Calculated properties

1. ordered AlAs₀.₃₇₅Sb₀.₆₂₅ (space group Pm), neutral missing aluminum atom (VAl) (site 4 of 6), 64 atoms per supercell: optB86b-vdW (remark: doubtful) total spin moment per cell 0.431 μ_B, maximum local spin moment 0.037 μ_B
2. Mg3 Pd4 Ta1 (space group P4/mmm), (1 1 0) slab, d_slab = 8.3 Å: PBEsol density of states N(E) averaged over approximately EF ± 0.2 eV 0.601 states/eV per atom